Simulation summary

| Formula | Symmetry | System | Method | Result |
|---|---|---|---|---|
| NiAs-type titanium monosulfide | - | - | OFR2 | N(E) within ~0.4 eV of E$_F$ 0.632 states/eV per atom |
| GeHfTi | P4/nmm | - | PBEsol | formation energy per atom -0.74 eV per atom |
| AsCu$_3$S$_2$Se$_2$ | Cmm2 | 1 + 1 superlattice | mTASK | N(E) within ~0.4 eV of E$_F$ 0.342 states/eV per atom |
| AsMnTe$_2$ | R$\bar{3}$m | 2 + 2 superlattice | PET-OMat-S (machine-learned potential) | volume per atom 25.0 Å³ per atom |